Computed values

Q: What does r²SCAN give for the (100) facet of Al<sub>4</sub>GaAs<sub>3</sub>Sb<sub>2</sub> [I-4m2] (6.2 Å film)?
A: The valence band maximum below the vacuum level is 5.1 eV.

Task: estimate the MS-B86bl result for the (010) facet of Au<sub>2</sub>ThK<sub>2</sub>Te<sub>4</sub> [C2/m] (9.1 Å film).
Answer: valence band maximum below the vacuum level 4.3 eV

Task: estimate the GGA-PBEsol result for the (11-20) facet of HgMnTe<sub>2</sub> [R-3m] (3.8 Å film).
Answer: valence band maximum below the vacuum level 4.9 eV

Q: What does r²SCAN+rVV10 give for the (11-20) facet of IrKF<sub>6</sub> [R-3m] (7.6 Å film)?
A: The valence band maximum below the vacuum level is 7.3 eV.

Q: What does r²SCAN+D3(BJ) give for the (001) facet of InLiSi<sub>2</sub>O<sub>6</sub> [C2/c] (5.1 Å film)?
A: The valence band maximum below the vacuum level is 6.2 eV.

Task: estimate the r²SCAN result for the (001) facet of TaScO<sub>4</sub> [P2<sub>1</sub>] (15.4 Å film).
Answer: valence band maximum below the vacuum level 4.6 eV

Q: What does HSE12s give for the (110) facet of BiLaO<sub>2</sub>Se [P2<sub>1</sub>/m] (10.3 Å film)?
A: The valence band maximum below the vacuum level is 5.6 eV.

Q: What does rev-vdW-DF2 give for the (010) facet of Sn<sub>5</sub>BaTe<sub>6</sub> [C2/m] (13.6 Å film)?
A: The valence band maximum below the vacuum level is 4.8 eV.

Task: estimate the MS1 result for the (001) facet of VZnO<sub>3</sub> [P-1] (19.9 Å film).
Answer: valence band maximum below the vacuum level 5.3 eV

Task: estimate the HLE16 result for the (11-20) facet of SnGe<sub>4</sub>SSe<sub>4</sub> [R3m] (5.9 Å film).
Answer: valence band maximum below the vacuum level 6.2 eV

Q: What does GGA-PBEsol give for the (001) surface of CsLiCu2Br4 [I222] (13.5 Å film)?
A: The valence band maximum below the vacuum level is 5.4 eV.

Q: What does r²SCAN+D4 give for a nanosheet of Sb<sub>2</sub>S<sub>2</sub>Te [R-3m] (1 layer)?
A: The valence band maximum below the vacuum level is 6.0 eV.

Task: estimate the LDA result for the (100) facet of ZnAgPO<sub>4</sub> [I-4] (10.2 Å film).
Answer: valence band maximum below the vacuum level 7.2 eV

Q: What does LDA give for the (010) surface of Sc2Te3 [P21/m] (4.1 Å film)?
A: The valence band maximum below the vacuum level is 5.9 eV.

Task: estimate the MS1 result for a sheet of Tl2O2ClBr [Pmm2] (1 layer) (remark: doubtful).
Answer: valence band maximum below the vacuum level 7.6 eV

Q: What does HSE give for the (10-10) facet of CuMgP [P-62m] (16.3 Å film)?
A: The valence band maximum below the vacuum level is 3.1 eV.